Calculated properties

- In2SeS2 in I41md, #109: r2SCAN+rVV10 lowest optical vibration at Γ 31 cm⁻¹, highest vibration at Γ, with the longitudinal shift 354 cm⁻¹, mean frequency of the polar vibrations 92 cm⁻¹
- Ti4GaC2 in Cmcm, #63: r2SCAN, quasi-harmonic to first order mean linear thermal expansion at 300 K by r2SCAN 6.7 10⁻⁶/K, mean linear thermal expansion from 300 to 1000 K by r2SCAN 7.91 10⁻⁶/K, mean Grüneisen parameter at 300 K by r2SCAN 1.37, thermal pressure coefficient at 300 K by r2SCAN 3.50 MPa/K
- Zn2Ge2AsP3 in C2: r2SCAN+rVV10 density 4.54 g/cm³, energy above competing phases 3 meV/atom, cohesive energy 3.41 eV/atom
- (221) Hf3Si2 surface in P4/mbm, #127: r2SCAN+rVV10 surface energy 2.5 J/m²
- TiZnAl2 in P4/mmm, #123: linear response in r2SCAN electron-phonon coupling λ 0.15
- Y3AuAl3 in Cmcm, #63, start: r²SCAN: G₀W₀@r2SCAN lifetime of electrons at 2 eV by G0W0 3.6 fs, inelastic mean free path of electrons at 2 eV by G0W0 1.4 nm, lifetime of holes at 2 eV by G0W0 2.3 fs, inelastic mean free path of holes at 2 eV by G0W0 0.8 nm, inelastic mean free path of electrons at 5 eV by G0W0 0.3 nm
- La3Ga3Al in C2/m, #12: r2SCAN+rVV10 largest atomic moment 0.13 μB, magnetisation 0.06 T, size of the spin polarisation at Fermi level 25 %
- Y3ZnS2 in Cmcm, #63, spin-orbit: if heavy: r2SCAN with the coupling to phonons Sommerfeld coefficient γ in r2SCAN, with any correction for spin-orbit coupling 11.16 mJ/(mol K²)
- NaCrW2O8 in P2/c: r2SCAN+U bulk modulus 105 GPa
- Hf2CAs in P63/mmc, #194: Ziman's formula (on r2SCAN's electron-phonon coupling, with PBEsol's spin-orbit correction) rise of the phonon-limited resistivity with temperature at 300 K in r2SCAN, with any correction for spin-orbit coupling 0.402 % per K
- NbMoSe4 in P-6m2, #187, gap: HSE06, wavelength: 450, period: 100, width: 30, height: 150: Meep, on r2SCAN wire-grid extinction ratio at 450 nm 23.9 dB, wire-grid transmittance at 450 nm 76 %
- ZnAl2GeN4 in Pmn21, #31: TASK theoretical band gap 4.3 eV